crystal	space group	theory	result
Ta2NbC3	No. 65	PET-OMat-S (machine-learned potential)	bulk modulus 307 GPa
C7H3F2N	No. 11	r2SCAN+D3(BJ)	energy of formation -0.3 eV per atom